DFT results

1. F1 Nd1 S1 (Cmme): HSE06 calculated energy band gap 2.09 eV; vs experiment: F1 Nd1 S1 (tetragonal, PbFCl type, P4/nmm): optical gap 2.6 eV (diffuse reflectance)
2. Cu5 Pd3 (Cmmm): SCAN+rVV10 (remark: doubtful) near-Fermi-level density of states (DOS, window half-width ≈ 0.2 eV) 0.414 states/eV per atom
3. Al1 As1 B2 P2 (Imm2): HSE06 E_f -0.25 eV/atom
4. Ga1 Mg1 Pt2 (I4/mmm): r2SCAN E_f -0.80 eV/atom